Calculated properties

monoclinic PdPt$_4$Rh$_3$ [C2/m], ruthenium dopant on a rhodium site (next to 8 Pt and 4 Rh), 1 in every 12 substituted; DFT-PBEsol; substitution energy E$_{sub}$ 0.00 eV
monoclinic C$_5$Zr$_6$ [C2/m], germanium dopant on a carbon site (site 1 of 3), 1 in every 15 substituted; r2SCAN+SOC (remark: doubtful: it includes the strain energy of another functional's geometry); substitution energy E$_{sub}$ 2.79 eV
PtTe2 [P-3m1], Ni substituting for Pt, 1 in 9; DFT-HSE06; substitution energy E$_{sub}$ 0.79 eV
In3Ga2AlAs6 [Pmm2], Zn substituting for Ga, 1 in 4; optB86b-vdW (remark: doubtful: it includes the strain energy of another functional's geometry); substitution energy E$_{sub}$ 0.60 eV
tetragonal AuPdSi$_2$Sr [I$\bar{4}$m2], gallium dopant on a silicon site, 1 in every 10 substituted; PET-OMat-S (machine-learned potential); substitution energy E$_{sub}$ -0.04 eV
orthorhombic HgO$_6$PdRh$_2$ [Cmmm], chlorine dopant on an oxygen site (2-fold site), 1 in every 18 substituted; SevenNet-l3i5 (machine-learned potential); substitution energy E$_{sub}$ 1.66 eV
Pb2SSe [Pm], N substituting for S (site 2 of 3), 1 in 6; PET-OMat-S (machine-learned potential); substitution energy E$_{sub}$ 3.19 eV
cubic Al$_2$LaSc [Fm$\bar{3}$m], manganese dopant on a scandium site, 1 in every 8 substituted; DFT-PBEsol; substitution energy E$_{sub}$ 1.71 eV
Nb2Ru2Au [P4/mbm], Ni substituting for Au, 1 in 6; SevenNet-0 (machine-learned potential); substitution energy E$_{sub}$ 0.68 eV
VTe2H [R3m], Ti substituting for V, 1 in 13; rVV10 (remark: doubtful); substitution energy E$_{sub}$ -0.78 eV
tetragonal CuPdZn$_2$ [P4/mmm], indium dopant on a palladium site, 1 in every 8 substituted; DFT-r2SCAN (remark: doubtful); substitution energy E$_{sub}$ 1.80 eV
monoclinic La$_6$PtSe$_5$ [C2/m], strontium dopant on a lanthanum site (site 1 of 2), 1 in every 18 substituted; DFT-HSE06; substitution energy E$_{sub}$ 0.45 eV
Na2CdSTe [P3m1], Zn substituting for Cd, 1 in 9; PET-OMAD-S (machine-learned potential); substitution energy E$_{sub}$ 0.00 eV
double perovskite GeLa$_2$MgO$_6$, chromium dopant on a germanium site, 1 in every 4 substituted; DFT-HSE06 (remark: doubtful: it includes the strain energy of another functional's geometry); substitution energy E$_{sub}$ -0.30 eV
tetragonal RhTi$_2$ [I4/mmm], iron dopant on a titanium site, 1 in every 18 substituted; MACE-MPA-0 (machine-learned potential); substitution energy E$_{sub}$ 0.92 eV
PtSSe, phosphorus dopant on a selenium site (site 3 of 4) in a sheet, 1 in every 12 substituted; DFT-PBEsol; substitution energy E$_{sub}$ 0.98 eV